Mo$_{2}$BaF$_{8}$ (space group Immm) was studied in DFT (PBEsol) (remark: not the ground state), where its lowest optical phonon frequency at Γ (imaginary shown as negative) equals 67.26 cm^-1.

Within DFT (PBEsol), HgCd$_{2}$S$_{2}$Te (space group Imm2) is found to have a lowest optical phonon frequency at Γ (imaginary shown as negative) of 29.04 cm^-1.

Within rev-vdW-DF2, TaSe$_{2}$H (space group R3m) is found to have a lowest optical phonon frequency at Γ (imaginary shown as negative) of 152.6 cm^-1.

Within DFT (PBEsol), RhMgRbCl$_{6}$ (space group P312) is found to have a lowest optical phonon frequency at Γ (imaginary shown as negative) of 55.94 cm^-1.